DFT results

PtInF₆ [C2/m], nanosheet, 1L
functional: HSE06+D3(BJ)
work function: 6.54 eV

RuRh [P-3m1], (10-10) surface, 9.3 Å film
functional: r²SCAN
work function: 4.88 eV